DFT results

Task: estimate the harmonic transition-state theory on optB88-vdW//rev-vdW-DF2 result for scission of surface-bound Al(CH3)3 into surface-bound Al(CH3)2 and CH3 on Mo(110) predosed with F to 10.7 atoms/nm² (surface cell area 1.12 nm²) (remark: the same calculation in rev-vdW-DF2 missed its lab check on clean surfaces' barriers; the layer has a lower arrangement that the search missed; the saddle has no imaginary mode on a rigid slab; the layer rearranges into a higher form than its reference, and a lower one may exist; may be too fast, as any rise to the separated fragments isn't counted).
Answer: log10 γ (reaction probability per gas-phase collision with the surface, no blocking by the layer, 300 °C) 0.0